First-principles data

## rhombohedral YNi4ZnSn2 (space group R-3m, no. 166), (11-20) surface plane, 6.3 Å film
LDA results
remark: doubtful
density of states within about 0.2 eV of the Fermi energy: 0.612 states/eV per atom